Relaxed structures from a DFT study of As on N's site at the perfect screw dislocation in BN (F-43m)

They can include metastable forms and reference structures, such as a clean host or a free molecule. Learned potentials proposed many of the starting structures, and made any amorphous part.

The defect in the dipole's cell (AsB288N287, charge -2), relaxed in r2SCAN:
576
Lattice="13.5706 -12.5353 1.2763 13.1723 12.5353 -1.2763 0 0 10.2107" pbc="T T T"
N 7.892 5.98 -0.603
B 9.384 6.495 -0.478
N 9.391 8.033 -0.456
N 16.786 6.037 -0.356
B 18.267 6.564 -0.433
N 10.882 3.882 -0.349
N 15.318 3.933 -0.27
B 12.359 4.418 -0.307
B 16.792 4.474 -0.326
N 12.353 5.98 -0.333
B 13.826 6.52 -0.309
N 13.821 8.082 -0.286
B 10.861 8.575 -0.343
B 15.288 8.623 -0.28
N 10.868 10.124 -0.259
N 13.87 1.822 -0.151
B 15.333 2.364 -0.187
N 15.272 10.189 -0.203
B 12.312 10.675 -0.176
N 12.465 -0.292 0.034
B 9.505 0.194 0.012
B 25.114 0.217 -0.009
B 2.743 0.284 0.019
B 13.907 0.251 -0.014
B 16.918 -1.813 0.195
N 8.151 -0.384 0.247
B 7.048 0.389 0.243
N 2.709 1.85 0.165
B 4.157 2.397 0.249
N 11.043 -2.399 0.254
N 4.159 3.948 0.34
N 9.575 -4.476 0.455
B 19.978 -3.931 0.497
N 19.993 -2.421 0.464
B 8.083 -1.857 0.481
B 20.708 0.529 0.472
N 7.13 1.863 0.508
B 22.047 2.4 0.503
N 22.043 3.953 0.516
B 5.638 4.472 0.458
B 7.14 6.523 0.607
B 6.576 -3.894 0.765
N 6.573 -2.33 0.813
B 21.522 -1.838 0.76
N 20.584 2.025 0.759
B 8.651 2.33 0.795
N 8.644 3.887 0.767
B 19.014 4.492 0.817
N 10.13 5.962 0.847
N 19.012 6.048 0.798
N 5.089 -4.41 0.863
N 17.53 3.968 0.94
B 10.134 4.408 0.868
B 11.608 6.497 0.921
B 16.044 6.547 0.942
N 11.608 8.052 0.947
N 21.677 -0.398 0.992
B 17.537 2.403 1.034
N 13.104 3.903 1.002
B 14.577 4.443 0.996
N 14.57 6.008 0.967
N 16.037 8.112 0.964
B 13.073 8.595 1.001
B 3.554 -1.805 1.08
N 11.659 1.795 1.083
N 16.072 1.853 1.115
B 13.121 2.336 1.084
N 13.065 10.157 1.079
B 14.514 10.704 1.116
N 25.869 -0.295 1.238
N 3.501 -0.234 1.249
N 10.286 -0.32 1.345
N 14.652 -0.266 1.306
B 11.713 0.223 1.269
B 22.941 0.174 1.266
B 0.551 0.252 1.288
B 4.922 0.324 1.33
B 16.096 0.283 1.258
B 14.703 -1.834 1.437
As 19.22 -0.192 1.361
N 11.873 -10.737 1.467
B 13.317 -10.199 1.469
N 13.245 -2.376 1.473
B 10.296 -1.878 1.528
N 4.907 1.878 1.524
N 13.303 -8.63 1.553
B 14.765 -8.095 1.559
N 14.759 -6.535 1.587
B 11.801 -6.029 1.634
B 16.23 -6.002 1.611
N 11.795 -4.47 1.606
N 16.217 -4.452 1.59
B 13.262 -3.938 1.552
B 17.692 -3.927 1.631
N 17.671 -2.392 1.569
N 22.828 1.799 1.607
B 10.338 -8.102 1.689
N 10.33 -6.544 1.709
N 8.835 -2.415 1.703
B 19.22 -2.024 1.67
B 6.366 2.409 1.708
N 19.214 -6.521 1.759
B 8.829 -3.946 1.775
N 6.39 3.939 1.785
N 20.718 -4.476 1.882
B 21.261 4.457 1.88
B 7.331 -5.988 1.951
N 7.331 -4.432 1.958
B 7.889 4.433 1.956
N 7.892 5.979 1.955
B 22.214 -3.96 2.051
N 22.234 -2.44 2.12
B 19.781 2.426 2.1
N 19.759 3.977 2.05
B 9.383 6.494 2.077
B 18.267 6.562 2.121
N 9.388 8.035 2.099
B 4.339 -3.893 2.198
B 5.788 -1.791 2.247
N 9.428 1.775 2.231
N 10.882 3.881 2.203
B 12.359 4.417 2.246
B 16.79 4.477 2.23
N 12.353 5.979 2.219
N 16.785 6.039 2.198
B 13.826 6.519 2.243
B 10.861 8.573 2.211
N 4.321 -2.322 2.278
B 23.683 -1.887 2.297
N 18.245 1.947 2.35
B 10.898 2.314 2.285
N 15.317 3.934 2.284
N 13.822 8.082 2.266
B 15.288 8.623 2.272
N 10.865 10.123 2.296
N 15.272 10.189 2.349
N 13.869 1.822 2.403
B 15.331 2.365 2.371
B 12.311 10.673 2.378
N 1.309 -0.264 2.525
N 23.703 -0.328 2.49
N 5.698 -0.204 2.53
B 13.906 0.251 2.543
N 12.465 -0.293 2.588
N 16.799 -0.239 2.621
B 9.505 0.194 2.565
B 25.105 0.217 2.563
B 2.743 0.284 2.573
N 14.079 -10.714 2.704
B 15.526 -10.17 2.741
B 12.498 -1.859 2.726
B 18.17 0.396 2.713
N 2.71 1.85 2.718
B 11.1 -10.218 2.827
N 15.516 -8.608 2.825
N 14.006 -4.456 2.84
B 15.476 -3.921 2.834
N 11.043 -2.399 2.808
N 15.451 -2.357 2.759
B 16.919 -1.822 2.758
N 8.151 -0.384 2.799
B 7.048 0.388 2.796
B 4.158 2.397 2.803
N 11.088 -8.638 2.907
B 12.551 -8.115 2.864
B 16.982 -8.07 2.881
N 12.546 -6.549 2.889
N 16.979 -6.518 2.911
B 14.015 -6.018 2.864
B 11.049 -3.955 2.894
N 4.16 3.948 2.893
B 9.575 -6.027 3.033
B 18.463 -5.993 2.989
N 9.574 -4.477 3.009
N 18.457 -4.449 2.975
B 8.083 -1.857 3.034
B 22.02 2.32 3.029
B 5.639 4.471 3.013
B 19.964 -3.946 3.093
N 19.955 -2.42 3.058
N 7.13 1.862 3.061
N 22.013 3.9 3.066
N 8.085 -6.521 3.161
B 7.14 6.52 3.165
B 6.576 -3.894 3.319
B 21.464 -1.871 3.322
N 20.499 1.874 3.317
B 8.651 2.329 3.349
N 8.644 3.886 3.321
N 5.089 -4.41 3.417
N 6.573 -2.331 3.366
B 10.134 4.407 3.421
B 19.012 4.485 3.374
N 10.13 5.961 3.399
N 19.013 6.042 3.352
N 21.506 -0.398 3.524
B 20.371 0.369 3.454
N 17.521 3.984 3.508
N 14.569 6.009 3.52
B 11.609 6.496 3.473
B 16.043 6.548 3.496
N 11.609 8.051 3.498
N 16.037 8.112 3.516
B 3.554 -1.806 3.633
N 11.659 1.795 3.636
B 13.12 2.336 3.638
B 17.525 2.432 3.6
N 13.104 3.903 3.555
B 14.576 4.444 3.55
B 13.075 8.595 3.553
N 13.066 10.156 3.63
N 16.063 1.859 3.678
B 14.515 10.703 3.668
N 25.864 -0.296 3.794
N 3.502 -0.234 3.802
B 11.712 0.222 3.823
B 22.861 0.178 3.799
B 0.55 0.251 3.842
B 16.074 0.278 3.836
N 10.285 -0.321 3.898
N 14.64 -0.267 3.871
N 19.035 -0.219 3.941
B 4.923 0.324 3.883
N 11.873 -10.739 4.025
B 13.319 -10.199 4.025
N 13.242 -2.378 4.027
B 14.699 -1.836 3.992
N 13.303 -8.63 4.108
B 14.767 -8.094 4.113
N 14.761 -6.531 4.141
N 16.225 -4.437 4.144
B 13.26 -3.941 4.105
N 17.681 -2.343 4.113
B 10.295 -1.88 4.081
N 22.799 1.769 4.148
N 4.907 1.878 4.077
B 10.325 -8.126 4.241
B 11.797 -6.037 4.187
B 16.235 -5.996 4.165
N 11.792 -4.476 4.16
B 17.707 -3.907 4.186
B 19.159 -1.81 4.155
N 10.32 -6.56 4.262
N 19.214 -6.521 4.315
B 8.827 -3.948 4.328
N 8.834 -2.416 4.256
B 6.366 2.409 4.261
N 6.39 3.939 4.338
N 20.713 -4.475 4.438
B 21.254 4.433 4.43
B 7.33 -5.994 4.505
N 7.33 -4.436 4.512
B 7.889 4.433 4.509
N 7.891 5.98 4.506
B 22.211 -3.959 4.605
N 19.759 3.95 4.6
B 9.384 6.494 4.627
N 9.388 8.035 4.645
N 22.218 -2.432 4.667
B 19.748 2.396 4.67
B 18.267 6.561 4.674
B 4.339 -3.893 4.751
N 4.321 -2.322 4.83
B 23.675 -1.886 4.846
B 5.788 -1.792 4.799
N 9.427 1.775 4.784
B 10.897 2.314 4.837
N 10.882 3.881 4.756
N 15.314 3.937 4.84
B 12.358 4.417 4.798
B 16.787 4.482 4.788
N 12.353 5.979 4.771
N 16.783 6.042 4.754
B 13.826 6.519 4.796
N 13.822 8.082 4.818
B 10.862 8.573 4.76
B 15.288 8.623 4.825
N 10.864 10.123 4.84
N 18.274 1.887 4.876
B 15.327 2.368 4.927
N 15.273 10.189 4.901
B 12.31 10.673 4.926
N 23.664 -0.332 5.023
N 13.866 1.823 4.958
N 1.309 -0.264 5.076
N 12.461 -0.293 5.143
N 5.698 -0.204 5.083
B 9.504 0.193 5.118
B 25.086 0.215 5.106
B 2.743 0.284 5.125
B 13.9 0.251 5.101
B 18.298 0.308 5.112
N 16.848 -0.242 5.152
N 14.079 -10.714 5.258
B 15.527 -10.17 5.294
N 15.453 -2.354 5.311
B 12.495 -1.86 5.279
B 16.918 -1.812 5.31
B 7.048 0.388 5.349
N 2.71 1.85 5.271
B 11.089 -10.231 5.375
N 15.516 -8.607 5.378
B 12.547 -8.12 5.416
B 16.983 -8.068 5.433
N 12.542 -6.554 5.441
B 14.014 -6.018 5.417
N 14.006 -4.456 5.393
B 11.047 -3.959 5.447
B 15.478 -3.917 5.387
N 11.041 -2.402 5.361
N 8.15 -0.385 5.352
B 4.158 2.397 5.355
N 4.16 3.949 5.445
N 11.076 -8.652 5.458
N 16.982 -6.512 5.464
B 18.465 -5.985 5.541
N 18.459 -4.431 5.522
B 9.571 -6.036 5.585
N 9.572 -4.483 5.561
B 19.954 -3.909 5.623
N 19.945 -2.352 5.571
B 8.082 -1.858 5.587
N 7.13 1.862 5.613
B 22.013 2.316 5.596
N 22.011 3.892 5.62
B 5.639 4.474 5.564
N 8.082 -6.536 5.712
B 7.137 6.53 5.711
B 6.576 -3.896 5.871
N 6.573 -2.332 5.919
B 21.464 -1.863 5.886
N 20.506 1.861 5.881
B 8.651 2.328 5.901
N 8.644 3.885 5.872
B 19.013 4.476 5.925
N 10.131 5.961 5.95
N 19.013 6.037 5.9
N 5.089 -4.411 5.97
N 17.529 3.962 6.048
B 10.134 4.407 5.973
B 11.609 6.497 6.025
B 16.042 6.55 6.049
N 11.61 8.052 6.048
N 21.524 -0.395 6.106
B 17.539 2.396 6.144
N 13.102 3.905 6.108
B 14.574 4.445 6.103
N 14.568 6.01 6.073
N 16.036 8.114 6.07
B 13.075 8.595 6.104
B 3.555 -1.805 6.185
B 20.42 0.381 6.153
N 11.656 1.795 6.189
N 16.072 1.852 6.222
B 13.118 2.337 6.191
N 13.068 10.157 6.179
B 14.516 10.704 6.219
N 25.859 -0.297 6.338
N 14.651 -0.266 6.411
N 3.503 -0.234 6.354
N 19.066 -0.215 6.414
B 11.709 0.222 6.375
B 22.873 0.183 6.369
B 0.547 0.251 6.39
B 4.923 0.324 6.435
B 16.102 0.277 6.374
B 14.7 -1.834 6.542
N 10.283 -0.321 6.45
N 11.863 -10.745 6.573
B 13.314 -10.202 6.576
N 13.242 -2.378 6.578
B 10.294 -1.881 6.633
N 4.907 1.878 6.628
N 13.299 -8.633 6.659
B 14.765 -8.094 6.665
N 14.761 -6.531 6.693
B 11.794 -6.039 6.739
B 16.236 -5.993 6.718
N 11.791 -4.477 6.712
N 16.227 -4.434 6.696
B 13.26 -3.941 6.657
B 17.709 -3.899 6.739
N 17.683 -2.335 6.66
B 19.168 -1.798 6.696
N 22.805 1.766 6.7
B 10.321 -8.132 6.795
N 10.318 -6.564 6.815
N 8.834 -2.418 6.808
B 6.366 2.409 6.813
N 19.214 -6.516 6.864
B 8.826 -3.95 6.88
N 6.39 3.94 6.888
N 20.708 -4.458 6.977
B 21.252 4.438 6.987
B 7.329 -5.999 7.055
N 7.33 -4.439 7.062
N 19.758 3.96 7.149
B 7.889 4.434 7.058
N 7.893 5.979 7.052
B 22.213 -3.958 7.152
N 22.225 -2.444 7.206
B 19.751 2.401 7.245
B 9.385 6.495 7.178
B 18.266 6.562 7.223
N 9.393 8.033 7.194
B 4.339 -3.892 7.303
N 9.427 1.775 7.337
N 10.881 3.882 7.309
B 16.79 4.475 7.332
N 12.352 5.98 7.325
N 16.785 6.039 7.301
B 13.825 6.52 7.349
B 10.864 8.574 7.311
N 4.321 -2.322 7.382
B 23.68 -1.887 7.394
B 5.788 -1.791 7.352
N 18.277 1.882 7.413
B 10.896 2.314 7.39
N 15.316 3.935 7.388
B 12.358 4.418 7.351
N 13.821 8.083 7.371
B 15.287 8.624 7.378
N 10.873 10.122 7.39
N 13.867 1.822 7.507
B 15.331 2.365 7.474
N 15.272 10.189 7.454
B 12.315 10.674 7.477
N 1.311 -0.264 7.624
N 23.686 -0.338 7.57
N 5.698 -0.204 7.635
B 13.902 0.25 7.644
B 18.313 0.298 7.616
N 12.461 -0.293 7.69
N 16.843 -0.239 7.678
B 9.504 0.194 7.67
B 25.094 0.214 7.657
B 2.744 0.284 7.675
N 14.076 -10.716 7.809
B 15.526 -10.171 7.846
B 12.495 -1.859 7.83
N 2.709 1.85 7.822
B 11.084 -10.232 7.931
N 15.515 -8.607 7.93
N 14.006 -4.456 7.944
B 15.478 -3.917 7.939
N 11.041 -2.401 7.912
N 15.452 -2.354 7.86
B 16.914 -1.807 7.853
N 8.15 -0.385 7.905
B 7.048 0.388 7.901
B 4.157 2.397 7.907
N 11.075 -8.652 8.011
B 12.545 -8.121 7.969
B 16.983 -8.067 7.985
N 12.541 -6.554 7.993
N 16.982 -6.512 8.016
B 14.014 -6.018 7.969
B 11.047 -3.958 7.999
N 4.159 3.948 7.997
B 9.571 -6.035 8.138
B 18.465 -5.983 8.092
N 9.572 -4.482 8.113
N 18.459 -4.429 8.072
N 19.941 -2.348 8.108
B 8.083 -1.858 8.139
B 5.638 4.473 8.115
B 19.955 -3.901 8.168
N 7.13 1.863 8.165
B 21.986 2.327 8.176
N 22.014 3.909 8.176
N 8.083 -6.533 8.263
B 7.141 6.524 8.256
B 6.576 -3.895 8.422
B 21.472 -1.838 8.41
N 20.502 1.906 8.438
N 8.644 3.887 8.424
N 5.089 -4.41 8.52
N 6.573 -2.331 8.47
B 8.651 2.33 8.453
B 10.134 4.408 8.526
B 19.014 4.493 8.472
N 10.13 5.963 8.503
N 19.012 6.048 8.45
N 21.556 -0.416 8.597
N 17.529 3.971 8.591
N 14.569 6.009 8.625
B 11.608 6.498 8.578
B 16.043 6.547 8.6
N 11.609 8.053 8.603
N 16.036 8.112 8.622
B 3.554 -1.805 8.737
N 11.658 1.796 8.741
B 13.12 2.337 8.742
B 17.541 2.412 8.682
N 13.104 3.904 8.66
B 14.576 4.444 8.654
B 13.073 8.597 8.658
N 13.066 10.158 8.735
N 16.07 1.855 8.768
B 14.514 10.704 8.773
N 25.875 -0.296 8.885
N 3.502 -0.234 8.906
N 19.001 -0.226 8.888
B 11.712 0.222 8.927
B 22.863 0.154 8.918
B 0.554 0.251 8.94
B 16.082 0.277 8.906
N 10.285 -0.32 9.003
N 14.641 -0.266 8.952
B 4.922 0.324 8.988
B 20.429 0.372 9.036
N 11.864 -10.744 9.126
B 13.313 -10.202 9.128
N 13.243 -2.378 9.13
B 14.699 -1.834 9.092
N 13.3 -8.633 9.211
B 14.765 -8.094 9.217
N 14.76 -6.532 9.245
N 16.226 -4.436 9.248
B 13.26 -3.94 9.21
N 17.676 -2.341 9.21
B 10.296 -1.879 9.185
B 19.135 -1.779 9.205
N 4.907 1.878 9.181
B 10.321 -8.126 9.349
B 11.796 -6.036 9.292
B 16.235 -5.995 9.27
N 11.792 -4.475 9.264
B 17.709 -3.903 9.292
N 22.805 1.785 9.266
N 10.32 -6.558 9.367
N 19.214 -6.519 9.414
B 8.828 -3.947 9.432
N 8.835 -2.415 9.36
B 6.366 2.41 9.366
N 6.389 3.94 9.441
N 20.72 -4.476 9.519
B 21.261 4.464 9.537
B 7.331 -5.99 9.606
N 7.331 -4.433 9.614
B 7.889 4.435 9.612
B 22.22 -3.957 9.702
N 19.758 3.998 9.7
N 22.248 -2.451 9.761
B 19.791 2.456 9.756
B 4.339 -3.892 9.856
N 4.321 -2.322 9.935
B 23.692 -1.884 9.943
B 5.788 -1.791 9.904
N 9.428 1.776 9.889
N 18.273 1.916 9.944
B 10.897 2.315 9.942
B 18.207 0.36 10.033
N 23.732 -0.329 10.116
N 1.31 -0.264 10.18
N 5.698 -0.204 10.188
N 16.799 -0.234 10.212
N 14.079 -10.714 10.36
B 15.526 -10.17 10.398
N 15.453 -2.356 10.415
B 12.498 -1.858 10.383
B 11.085 -10.228 10.483
N 15.515 -8.608 10.482
B 12.547 -8.118 10.521
B 16.982 -8.069 10.537
N 12.544 -6.55 10.546
B 14.014 -6.018 10.521
N 14.006 -4.456 10.497
B 15.476 -3.921 10.491
N 11.081 -8.643 10.564
N 16.98 -6.517 10.568
B 18.465 -5.988 10.642
N 18.46 -4.442 10.622
B 11.049 -3.954 10.551
B 9.576 -6.025 10.69
N 8.087 -6.516 10.816
